DFT results

AlRh in Cmmm was studied in hybrid DFT (HSE06), where its volume per atom equals 13.1 Å3/atom.